According to r²SCAN, YAgS2 (I41md) has an electron density of states mass of 0.29 m_e, an effective density of conduction states at 300 K of 3.9e+18 per cm³, a distance to the next conduction band of 0.23 eV, a hole mass of 0.60 m_e, a hole density of states mass of 2.0 m_e and an effective density of valence states at 300 K of 7.3e+19 per cm³.
At the r²SCAN+U level, Sr2Cu2CoAlO7 (Ima2) shows an electron density of states mass of 11 m_e, an effective density of conduction states at 300 K of 9e+20 per cm³, a distance to the next conduction band of its spin of 0.00 eV, a hole mass of 5.5 m_e, a hole density of states mass of 5.0 m_e and an effective density of valence states at 300 K of 2.8e+20 per cm³.